{"compound": "initially unpassivated aluminum (111) surface with hydrogen adsorbed to an areal density of 21.8 atoms/nm²", "system": "surface area of 0.83 nm² per cell", "method": "r2SCAN+rVV10", "remark": "a rebuilt layer, which a real surface needn't reach", "average Bader charge on added H atoms coordinated to 2 Al [e]": -0.82, "⟨d(H–Al)⟩ for added H bonded to 2 Al [angstrom]": 1.760}
{"compound": "a-Si₃N₄ slab terminated by NH₂ (4.3 nm⁻²) and NH (4.3 nm⁻²)", "system": "H2 adsorbed on a full inhibitor layer of 1,2,4-triazole (bound by triazole + NH2* → C2H2N3* + NH3; 3.4 per nm²), A = 1.16 nm² per cell", "method": "r2SCAN+rVV10", "remark": "this method missed its lab check on layers' densities and losses; one patch of a glass that a learned potential made; the slab has a lower form", "adsorption energy of the intact molecule, negative when bound [eV]": -0.11}
{"compound": "titanium nitride TiN", "system": "F in an interstitial position (Fᵢ), in the lowest-energy configuration along its migration path", "method": "PBEsol", "remark": "not checked against measurements", "principal value of the isotropic elastic dipole tensor, P (positive = expansive) [eV]": 22.9}
{"compound": "gaseous MoCl(CO)2", "system": "name: dicarbonylchloromolybdenum", "method": "ωB97M-V//ωB97X-D3(BJ)", "remark": "a ground state's spin is unsure", "spin multiplicity of the ground state": 4}
{"compound": "individual Mo atom on the (111) surface of Pt", "method": "transition-state theory on RPBE with r2SCAN+rVV10's prefactor", "remark": "the same calculation in r2SCAN+rVV10 missed its lab check on barriers", "single-path hopping rate in the most favorable direction at 25 °C [s⁻¹]": 1.4e+06, "single-path hopping rate in the most favorable direction at 100 °C [s⁻¹]": 3.3e+07, "single-path hopping rate in the most favorable direction at 250 °C [s⁻¹]": 1.2e+09, "single-path hopping rate in the most favorable direction at 400 °C [s⁻¹]": 8.6e+09}
{"compound": "*CCCHO → *CHCC + *O over Mo(111)", "method": "RPBE//rev-vdW-DF2", "barrier height from the adsorbed reactant to the transition state [eV]": 0.47}
{"compound": "monolayer SnS₂ on monolayer ZrS₂ (parallel, AbC AbC → AbC BcA sliding)", "system": "stacking order: bottom → top, anions: uppercase, in-plane lattices: strained to match", "method": "optB86b-vdW", "remark": "not checked against measurements", "a [angstrom]": 3.662, "change in the electrostatic potential jump, upper minus lower vacuum [mV]": -35.3, "switchable 2D polarization (half the absolute change in out-of-plane dipole moment per unit area) [pC/m]": 0.156}
{"compound": "O_i defect in amorphous In-Zn oxide, cation ratio In:Zn = 1:2", "system": "at a site where it rests at charge 0 as a peroxide ion, with O bonded to Zn at 1.97 Å, In at 2.09 Å, and O bonded to Zn at 2.06 Å, Zn at 2.12 Å, Zn at 2.18 Å, Fermi level at the conduction band minimum, against ½O2", "method": "r2SCAN", "remark": "a learned potential made the glass; not checked against measurements, and a related check on crystals missed; one site in one model", "defect formation energy E^f[X^q] for q = 0 [eV]": 0.59, "defect formation energy E^f[X^q] for q = -2 [eV]": 0.01}
{"compound": "elementary step CH₃CHCH₂* → CH₃CHCH* + H* on Si-terminated MoSi₂(10-11) (hexagonal phase)", "method": "optB88-vdW//rev-vdW-DF2", "remark": "the same calculation in rev-vdW-DF2 missed its lab check", "barrier height from the adsorbed reactant to the transition state [eV]": 0.79, "saddle-point energy with respect to the gaseous reactant [eV]": -0.58}
{"compound": "monoclinic (P21/c) HfO2 with La on 12.5% of the cation sites, Ti on 6.25% of the cation sites and compensating vacancies on 3.12% of the O sites", "system": "stress-free, one quasi-random Hf26La4Ti2O62 cell", "method": "r2SCAN+rVV10", "density [g/cm^3]": 9.258, "effective polar-mode frequency [cm^-1]": 307}
{"compound": "monoclinic HfO₂", "space_group": "P2₁/c, #14", "system": "Ti–F defect pair (Ti_Hf–Fᵢ), most stable configuration of each charge state", "method": "HSE06", "remark": "not checked against measurements", "charge-state -1 relaxation volume, Fermi level pinned to the valence band edge [Å³]": -2.6, "V_rel (q = -1, EF = CBM) [Å³]": -2.6, "change in formation energy per unit tensile biaxial strain in the (001) plane for charge state -1 with the Fermi level at the valence band maximum [meV/%]": 71, "first derivative of the defect formation energy with respect to tensile strain, [100] uniaxial stress, q = -1, Fermi level pinned at the top of the valence band [meV/%]": 38}
{"compound": "gaseous C(OH)2", "system": "name: dihydroxocarbon", "method": "binary-encounter-Bethe (BEB) theory on Hartree-Fock orbitals with an ωB97M-V threshold", "remark": "not checked against measurements", "total electron ionization cross section at 70 eV [Å²]": 5.04, "total electron ionization cross section at 100 eV [Å²]": 5.18, "total electron ionization cross section at 200 eV [Å²]": 4.44, "total electron ionization cross section at 500 eV [Å²]": 2.78, "total electron ionization cross section at 1000 eV [Å²]": 1.73}